| Formula | Space group | Case | Method | Remark | Result |
|---|---|---|---|---|---|
| single adatom of Bi at a step of type A (square microfacet) on Ag(111) | - | - | transition-state theory on RPBE with r2SCAN+rVV10's prefactor | the same calculation in r2SCAN+rVV10 missed its lab check on barriers; the prefactor is assumed, and may be tenfold off; only a scale, as the barrier is under 3 kT | rate per path of descending the step by exchange (25 °C) 9.1e+10 s⁻¹; rate per path of descending the step by exchange (100 °C) 1.6e+11 s⁻¹; rate per path of descending the step by exchange (250 °C) 2.9e+11 s⁻¹; rate per path of descending the step by exchange (400 °C) 4e+11 s⁻¹ |
| wurtzite ZnO alloyed with Ca at 8.33% of the cation sites | - | (0001) film at +2% biaxial strain, one quasi-random Zn44Ca4O48 cell, lowest unconstrained path found for polarization reversal in 48 formula units | DFT-r2SCAN | not checked against measurements | switching barrier 43.9 meV per formula unit |
| TiSi2 (titanium disilicide) | Fddd, orthorhombic | Ir impurity, rich limits set by the pure elements or spontaneous vacancies, ignoring other compounds | PBEsol on r2SCAN geometries | the same calculation in r2SCAN missed its lab check; this route is in doubt | equilibrium activation energy of diffusion by Ti vacancies, from its most stable site (Ti-rich) 8.49 eV; equilibrium activation energy of diffusion by Si vacancies, from its most stable site (Ti-rich) 2.07 eV; equilibrium activation energy of diffusion by Ti vacancies, from its most stable site (Si-rich) 5.94 eV; equilibrium activation energy of diffusion by Si vacancies, from its most stable site (Si-rich) 5.55 eV |
| inward diffusive transport of O at the mixed Al–Ru termination of RuAl(110) | - | 1.3 O atoms/nm², from its most stable site on the surface to that up to 2.15 Å deep | r2SCAN+rVV10 on rescaled rev-vdW-DF2 geometries | not checked against measurements; the slab may have a lower magnetic state | overall barrier (without zero-point energy) 2.23 eV |
| amorphous In-Ga-Zn oxide (In:Ga:Zn = 4:1:1) | - | O atom (bonded to 1 In, 1 Ga and 2 Zn; 3.15 Å from the defect) at interstitial H (charge -1; as a hydroxyl; nearest metals In at 2.5 Å, In at 2.5 Å, Zn at 2.5 Å, In at 2.8 Å and In at 3.0 Å) | DFT-r2SCAN | such values missed their lab check; a learned potential made the glass; metals trap two of the electrons, and in HSE06 such forms are almost never as stable as charge +1; includes a lasting rearrangement of the glass | quadrupole coupling C_Q of ¹⁷O -1.33 MHz; field-gradient asymmetry η 0.66 |
| an O vacancy with added 2 F near the interface of amorphous HfO2 on amorphous InGaZnO4 | - | 0.0 Å into the amorphous HfO2 from interface 1 | DFT-HSE06 | one site in one model; includes a wider rearrangement of the stack; a lower structure may be missing; not checked against measurements | binding energy (positive if bound) relative to 2 separate atoms of interstitial F 5.5 Å into the amorphous HfO2 (Fermi level at the VBM of amorphous InGaZnO4) 4.13 eV; binding energy (positive if bound) relative to 2 separate atoms of interstitial F 5.5 Å into the amorphous HfO2 (Fermi level at mid-gap of amorphous InGaZnO4) 1.50 eV |
| V_O+H near the interface of the Hf0.5Zr0.5O2/SiO2/Si(001) stack | - | 0.1 Å into the amorphous SiO2 from interface 2, the first interface of SiO2 with Hf0.5Zr0.5O2 | DFT-r2SCAN | one site in one model; the passivant doesn't stay bonded at the defect; its depth differs with its charge; not checked against measurements | binding energy (positive if bound) relative to a free H atom (charge +2 before and after) 1.08 eV |
| amorphous Al2O3/amorphous InGa3Zn2O8 heterostructure | - | added N atom (bonded to 1 H at 1.02 Å, 1 Ga at 1.88 Å, 1 Zn at 1.96 Å and 1 Al at 2.01 Å; 0.5 Å into the amorphous InGa3Zn2O8 from the interface) at N on O's site with added H (charge 0; 1.0 Å into the amorphous InGa3Zn2O8 from the interface) in a stack | PBEsol ΔSCF on HSE06 geometries | atoms' shifts narrowly missed their lab check; one small model of the interface | core-level N 1s binding energy (from the valence band maximum of amorphous InGa3Zn2O8, calibrated to one measured line) 395.98 eV |
| water-induced Al–N bond scission in aqueous Al(OH)F(H2O)-NHAl(OH)2(H2O) (a molecular model of AlN) | - | 3 further explicit waters, in pure water, hydrolysis | r2SCAN-D4/SMD//B3LYP-D4 | this method missed its lab check; includes the metal's uptake of water; the metal may hold too few waters; forms with a further bridge, which can be much lower, were left out | Gibbs energy of the reactant complex relative to the separated reactants (25 °C) -21.3 kJ/mol; Gibbs energy of the transition state relative to the separated reactants (Al-N breaks, 25 °C) 27.7 kJ/mol; Gibbs energy of the product complex relative to the separated reactants (25 °C) -76.8 kJ/mol |
| Al7BN8 | Cm, monoclinic | Li at the B position, an ordered alloy | DD-RSH-CAM | - | transition level above valence band (+4/+2) 0.92 eV; transition level below conduction band (+4/+2) 4.97 eV; transition level above valence band (+2/0) 0.95 eV; transition level below conduction band (+2/0) 4.94 eV; transition level above valence band (0/-1) 1.32 eV; transition level below conduction band (0/-1) 4.58 eV |
| Ru | P63/mmc | C-F pair (interstitial C and F off-centre on a vacant Ru site), 96-site supercell, 4.79 Å apart, sharing no host neighbours, C beside 6 Ru, F beside 3 Ru | DFT-r2SCAN | not checked against measurements; may include binding to the vacancy beside F; the interaction reaches far, so further shells and periodic images may matter | binding energy (positive if they attract) 0.189 eV |
| rutile germanium dioxide | P4_2/mnm, tetragonal | Ni at the Ge position, charge -1, spin 1/2, about D2h symmetry, nucleus: Ge with 6 O at 1.87 to 1.94 Å, 3.4 Å from the atom with the most spin, mean of 4 alike | r2SCAN on HSE06 geometries | - | quadrupole coupling eQVzz/h of ⁷³Ge 13.6 MHz; net spin on the atom (in its Voronoi cell) 0.001 electrons |